{"formula": "TiNb3O8", "sg": "Immm, #71", "xc": "SCAN", "density of electronic states g(E) within roughly 0.4 eV on either side of the Fermi level [states/eV per atom]": 0.346}